PBE against the same structure run on CaMg₂Bi₂ (space group P6₃/mmc, No. 194), compare: structure finished: ΔE_PBE relative to the trial's reported lower-energy structure = 46 meV per atom